Computed values

ordered Mg$_{0.5}$Cd$_{0.25}$Zn$_{0.25}$O (R3m, No. 160) | GGA-PBEsol | effective mass of electrons: 0.25 m₀
PbB$_{2}$GeO$_{6}$ (R$\bar{3}$, No. 148) | TM | effective mass of electrons: 0.56 m₀